Computed values

Si(111) surface with each topmost Si atom bonded to one H atom, etch step (*Si)SiI3 + H2O(g) → *SiH + SiI3(OH)(g) (H2O breaking the last Si-Si back bond), 1.15 nm² surface cell by RPBE//r2SCAN+rVV10 (remark: not checked against measurements) -> adsorption energy ΔE_ads of the unreacted species (more negative = more strongly bound) 0.04 eV, net energy change from isolated reactants to isolated products -1.19 eV, final-state energy relative to the separated reactants (products still adsorbed) -1.00 eV, desorption energy E_des of the volatile product -0.20 eV
amorphous SiO₂ surface bearing 4.1 Si-CH₃ groups per square nanometer, etch step (*O)3Si(CH3) + HF(g) → (*O)2SiF(CH3) + *OH (HF breaking the Si-O back bond), at the silicon atom originally bound to oxygen at 1.62, 1.64 and 1.67 Å and to carbon at 1.85 Å, with the 1.62 Å bond being cleaved, 1.45 nm² slab model by RPBE//r2SCAN+rVV10 (remark: not checked against measurements; one patch of a glass that a learned potential made; one site of one small amorphous model) -> adsorption energy ΔE_ads of the unreacted species (more negative = more strongly bound) -0.18 eV, product energy relative to the separated reactants at the best site found -2.00 eV